r2SCAN predicts that an O atom (bonded to 2 In and 1 Ga; 3.43 Å from the defect) at interstitial H (charge -1; as a hydroxyl; nearest metals Zn at 2.3 Å, Ga at 2.5 Å, Zn at 2.8 Å, Ga at 2.9 Å and Ga at 3.2 Å) in InGaZnO4 with an amorphous structure (remark: such values missed their lab check; a learned potential made the glass; it may ionize in a larger cell; metals trap two of the electrons, and in HSE06 such forms are almost never as stable as charge +1; includes a lasting rearrangement of the glass) has a ¹⁷O quadrupolar coupling constant C_Q of 3.62 MHz and an electric-field-gradient (EFG) asymmetry η of 0.78.

PBEsol gives polar orthorhombic (Pca21) HfO2 with Ni on 6.25% of the cation sites and compensating vacancies on 3.12% of the O sites (σ = 0, Hf30Ni2O62 SQS (one configuration), monodomain, direction 1 = longest axis, direction 3 = +P defined from the fluorite structure) (remark: not checked against measurements) an e33 of -0.86 C m⁻², an e31 of -0.97 C m⁻², an e32 of -1.07 C m⁻², an e15 of -0.08 C m⁻² and an e24 of 0.62 C m⁻².